Q: What does r2SCAN give for BeZnSe2 in No. 8 (remark: signs depend on the cell's orientation)?
A: The piezoelectric stress coefficient e31 is -0.04 C/m², the piezoelectric stress coefficient e32 is 0.06 C/m², the piezoelectric stress coefficient e33 is -0.04 C/m² and the piezoelectric stress coefficient e35 is 0.04 C/m².